Compound	Case	Functional	Remark	34-site average of the O K-shell photoabsorption threshold E_th (0.25 Mb crossing, 1 eV smearing, calibrated to the experimental ZnO peak position) [eV]	Photon energy at which the O K-edge absorption cross-section rises to 0.25 Mb (lowest of 34 sites, 1 eV broadening, calibrated on the experimental ZnO peak) [eV]	max E_onset of the O K edge (34 sites, σ_abs = 0.25 Mb, broadening 1 eV, aligned to exp. ZnO peak) [eV]	SD (1σ) of the O K-edge XANES onset energy over 34 sites [eV]	Mean O K-edge leading-edge position at 0.25 Mb for the 4 sites with 2 In and 1 Ga in the first coordination shell (1 eV broadening, calibrated to the experimental ZnO peak position) [eV]	Mean O K-edge leading-edge position at 0.25 Mb for the 3 sites with 2 In and 2 Zn in the first coordination shell (1 eV broadening, calibrated to the experimental ZnO peak position) [eV]
a-InGaZnO4 cooled at a rate of 270 × 10¹² K/s	O atom (of those within 4 Å) whose 1s level changes most at an O vacancy (charge +2)	r2SCAN with half a core hole	such values missed their lab check; a learned potential made the glass; some sites aren't minima in HSE06; some sites include a lasting rearrangement of the glass	531.85	530.31	532.87	0.66	531.21	531.66